Q: What does PET-OMat-S (machine-learned potential) give for Ta5Mo2 [R-3m]?
A: The C44 is 60.05 GPa, the Poisson's ratio (Hill) is 0.385, the longitudinal wave velocity of the polycrystalline aggregate is 4.277 km/s, the v_t (polycrystal) is 1.851 km/s and the Θ_D (elastic) is 240.1 K.

Task: estimate the PBEsol result for Sc2FeCuCo4C2 [I4/mmm].
Answer: crystal density 7.159 g/cm3, avg. NN distance r_NN 2.045 angstrom, length of lattice vector a 5.319 angstrom, c 7.692 angstrom, average nearest-neighbor distance around Fe (CN = 2) 1.886 angstrom and average nearest-neighbor distance around Cu (CN = 2) 1.960 angstrom

Q: What does rVV10 give for Hf2ZrSSe5 [P3m1]?
A: The formation energy is -1.36 eV/atom.

Q: What does PET-OMAD-S (machine-learned potential) give for K3TaSe3S [Cm]?
A: The atomic volume is 31.7 A^3/atom.

Task: estimate the HSE06 result for LiZrRhSn [F-43m] (-1.5% equibiaxial strain in (001)).
Answer: computed band gap 1.80 eV

Task: estimate the HSE06 result for Na2BeGeSe3S [P1] ((001) plane strained biaxially by +1.5%, remaining dimensions unchanged).
Answer: computed band gap 3.15 eV

Q: What does PBEsol give for KRb3AuICl2 [Pm]?
A: The low-frequency dielectric constant is 6.0.

Q: What does PET-OMAD-S (machine-learned potential) give for Hf3MoC4 [Pm-3m]?
A: The longitudinal wave velocity of the polycrystalline aggregate is 6.168 km/s, the v_t (polycrystal) is 3.639 km/s and the Θ_D (elastic) is 529.7 K.

Q: What does r²SCAN give for Ta2S5 [C2/m]?
A: The atomic volume is 30.0 A^3/atom.

Q: What does MACE-MPA-0 (machine-learned potential) give for Zr3V3C5N [P4/mmm]?
A: The formation energy is -0.58 eV/atom.

Task: estimate the SevenNet-l3i5 (machine-learned potential) result for TiSn2O6 [P-31m].
Answer: atomic volume 11.7 A^3/atom

Task: estimate the PBEsol result for Hf3ZrB4 [Cm].
Answer: formation energy -0.76 eV/atom

Task: estimate the r²SCAN result for Ta2SiB [P63/mmc] (same cell size and shape as Ta2GaB).
Answer: ρ_ab (phonon-limited, 300 K) 13.87 μΩ cm, phonon resistivity ρ_ph parallel to c at T = 300 K 18.73 μΩ cm, electron-phonon coupling parameter 0.362 and electronic mean free path ℓ at 300 K 9.623 nm

Q: What does TM give for LiLaTe2 [P3m1] (same cell size and shape as LiYTe2)?
A: The computed direct gap E_g,dir is 1.547 eV.

Task: estimate the PBEsol result for HfZrTi2Ni4Ge4 [Pm] ([010]–[001] shear strain: +1.12%).
Answer: strain-induced change in total energy 0.541 meV per atom and tangential stress 1.000 GPa

Task: estimate the LDA result for SnPb4Se2Te3 [R3m] (remark: doubtful: it includes the strain energy of another functional's geometry).
Answer: formation energy -0.46 eV/atom

Q: What does optB88-vdW give for K2PdS2 [Immm]?
A: The atomic volume is 24.1 A^3/atom.

Task: estimate the HSE06 result for In3Al2P3As2 [Imm2].
Answer: computed band gap 1.59 eV

Task: estimate the HSE06 result for SrNiRuGe2 [I-4m2] (+1.5% equibiaxial strain in (001)).
Answer: computed band gap 0.00 eV

Task: estimate the optB88-vdW result for VIr2Rh [P4/mmm].
Answer: Θ_D (elastic) 477.6 K

Q: What does PET-OMat-S (machine-learned potential) give for Zr2Si3C4Ge [R3m] (under 6 GPa)?
A: The atomic volume is 14.2 A^3/atom.

Task: estimate the HSE06 result for BaCa2Y [P4/mmm] (remark: without LO-TO splitting).
Answer: highest phonon wavenumber at q = 0 (without LO–TO splitting) 155 cm^-1

Q: What does rVV10 give for AgAuCl4 [C2/c] (+1% equibiaxial strain in (001))?
A: The lowest optical phonon frequency at Γ (imaginary shown as negative) is 27.81 cm^-1.

Q: What does WC give for Ga4N2PAs [I-42m]?
A: The formation energy is -0.27 eV/atom.

Task: estimate the r²SCAN result for Ga2PAs [P3m1] ([11-20]–[1-100] shear strain: +3.38%) (remark: without LO-TO splitting).
Answer: highest phonon wavenumber at q = 0 (without LO–TO splitting) 380 cm^-1

Q: What does r²SCAN give for AlB3As4 [R3m] (at 16 GPa) (remark: without LO-TO splitting)?
A: The highest phonon wavenumber at q = 0 (without LO–TO splitting) is 760 cm^-1.

Q: What does HISS give for YIn2AlN4 [Pmm2]?
A: The atomic volume is 14.3 A^3/atom.

Q: What does PBEsol give for Cd4Hg2S3Te3 [Cm]?
A: The atomic volume is 29.3 A^3/atom.

Q: What does r²SCAN give for Mg3Rh3Ge [R-3m]?
A: The length of lattice vector a is 8.457 angstrom, the c is 5.410 angstrom, the crystal density is 6.754 g/cm3 and the avg. NN distance r_NN is 2.602 angstrom.

Task: estimate the PBEsol result for AuIn [Pm-3m].
Answer: D(E) averaged from about 0.2 eV below to about 0.2 eV above E_F 0.426 states/eV per atom and Fermi-surface average of v_F 11.11 10⁵ m/s

Task: estimate the HSE06 result for Nb2Pd [Fmmm] (-1% equibiaxial strain in (100)).
Answer: D(E) averaged from about 0.2 eV below to about 0.2 eV above E_F 0.548 states/eV per atom, Fermi-surface average of v_F 6.161 10⁵ m/s, strain-induced change in total energy 1.450 meV per atom and ⟨σ_∥⟩ (tension positive) -1.522 GPa

Task: estimate the PBEsol result for Cs2TeCl4IBr [I4mm].
Answer: m_e* 0.46 m_0